Formula & Symmetry & Functional & E − E(R3m) [meV per atom] \\
\hline
3C-silicon carbide & F$\bar{4}$3m & GFN1-xTB (tight binding) & -15.08 \\